Computed values

Formula  Space group  Case  Method  Remark  Isotropic ⁶⁹Ga hyperfine coupling a [MHz]  Axial ⁶⁹Ga hyperfine coupling b (A∥ = a + 2b) [MHz]
wurtzite GaN  P63mc  As on N's site, charge +1, spin 1/2, about C1 symmetry, nucleus: Ga with 4 N at 1.96 to 1.97 Å, 3.27 Å from the atom with the most spin  HSE06 hybrid DFT  the isotropic part lacks core polarization  -18.3  1.13
β-Ga2O3  C2/m  C on O's site, charge +1, spin 1/2, on the O site with 3 Ga at a mean 1.87 Å, about Cs symmetry, nucleus: Ga with 5 O at 1.91 to 2.10 Å and 1 C at 2.27 Å, 2.27 Å from the atom with the most spin  DD-PBE0 on HSE06 geometries  this charge is never the stable one; the isotropic part lacks core polarization  220  29.9